First-principles data

## Ca3Cu2Sn2P4 (calcium copper tin phosphide) (P-3m1, no. 164), (0001) surface plane
r2SCAN+rVV10 results
E_vac − E_VBM: 3.75 eV

## (110) wurtz-stannite AgCd2GaS4 surface
DFT (r2SCAN) results
E_vac − E_VBM: 6.03 eV

## Ba2InGaO5 (barium indium gallium oxide) (Imma, no. 74), (011) surface plane
DFT (r2SCAN) results
E_vac − E_VBM: 3.96 eV

## K4Be3O5 (C2/c), (001) surface
DFT (r2SCAN) results
E_vac − E_VBM: 3.14 eV

## Bi2Ge2Se5 (P-3m1), (0001) surface
DFT (r2SCAN) results
E_vac − E_VBM: 5.62 eV

## Na2HgSiTe4 (I-4), (100) surface
r2SCAN+rVV10 results
E_vac − E_VBM: 5.37 eV

## K4(CO3)2·3H2O (C2/c), (041) surface
DFT (r2SCAN) results
E_vac − E_VBM: 4.12 eV

## Ge2N3H (Cmc21), (110) surface
DFT (r2SCAN) results
E_vac − E_VBM: 6.51 eV

## Sc18Mo2O30(SO6) (P-3), (0001) surface
DFT (r2SCAN) results
E_vac − E_VBM: 6.82 eV

## Ca2BiO2(AsO4) (Cmc21, no. 36), (130) surface plane
DFT (r2SCAN) results
E_vac − E_VBM: 5.19 eV

## K2Cu2SnTe4 (potassium copper tin telluride) (Fmm2, no. 42), (100) surface plane
r2SCAN+rVV10 results
E_vac − E_VBM: 3.05 eV

## MgZn4O5 (magnesium zinc oxide) (P3m1, no. 156), (11-20) surface plane
r2SCAN+rVV10 results
E_vac − E_VBM: 5.89 eV

## Li2ZnSnSe4 (lithium zinc tin selenide) (Pc, no. 7), (010) surface plane
DFT (r2SCAN) results
E_vac − E_VBM: 6.22 eV

## (011) Ba4SbCl5 surface (Immm, no. 71)
DFT (r2SCAN) results
E_vac − E_VBM: 4.11 eV

## SrLuCuSe3 (Cmcm), (130) surface
DFT (r2SCAN) results
E_vac − E_VBM: 4.29 eV

## (102) ZnGa2GeN4 surface (I-42m, no. 121)
r2SCAN+rVV10 results
E_vac − E_VBM: 5.61 eV

## (210) alpha-BaCu2S2 surface
r2SCAN+rVV10 results
E_vac − E_VBM: 3.66 eV

## geikielite (MgTiO3) (R-3), (10-14) surface
DFT (r2SCAN) results
E_vac − E_VBM: 7.20 eV

## (110) KGe2N3 surface (Cmc21, no. 36)
r2SCAN+rVV10 results
E_vac − E_VBM: 3.93 eV

## MgZn4Te5 (P3m1), (11-20) surface
DFT (r2SCAN) results
E_vac − E_VBM: 5.59 eV

## (110) orthorhombic CaBi2Nb2O9 surface
DFT (r2SCAN) results
E_vac − E_VBM: 6.38 eV

## K2MgSnTe4 (potassium magnesium tin telluride) (I-42m, no. 121), (110) surface plane
DFT (r2SCAN) results
E_vac − E_VBM: 3.68 eV

## CaF2 (Fm-3m), (111) surface
r2SCAN+rVV10 results
E_vac − E_VBM: 8.53 eV
observed: CaF2 (Fm-3m): ionisation energy 11.96 eV (printed as work function, Fermi energy plus half the gap)

## AcTaO4 (actinium tantalum oxide) (Cmc21, no. 36), (010) surface plane
DFT (r2SCAN) results
E_vac − E_VBM: 6.48 eV

## (011) gamma-Zn3(PO4)2 surface (P21/c, no. 14)
DFT (r2SCAN) results
E_vac − E_VBM: 7.55 eV

## (11-2) monoclinic GaAlO3 surface
r2SCAN+rVV10 results
E_vac − E_VBM: 6.95 eV

## (111) LiSb3O8 surface (P21/c, no. 14)
DFT (r2SCAN) results
E_vac − E_VBM: 7.57 eV

## (201) YAlGeO5 surface (Pbam, no. 55)
DFT (r2SCAN) results
E_vac − E_VBM: 6.15 eV

## (010) Zn2AlO2N surface (Cmc21, no. 36)
DFT (r2SCAN) results
E_vac − E_VBM: 5.91 eV

## K2MnSe2 (Ibam), (010) surface
DFT (r2SCAN) results
E_vac − E_VBM: 3.59 eV

## (10-11) alpha-quartz BeF2 surface (P3121, no. 152)
r2SCAN+rVV10 results
E_vac − E_VBM: 9.37 eV

## (10-1) double perovskite Ca2ScTaO6 surface
DFT (r2SCAN) results
E_vac − E_VBM: 6.15 eV